Compound & Space group & System & Functional & Defect formation energy [eV] \\
\hline
CoZr6Se2 & No. 157 & neutral missing selenium atom (v_Se), 27-atom cell, from the pure elements & r²SCAN & 4.87 \\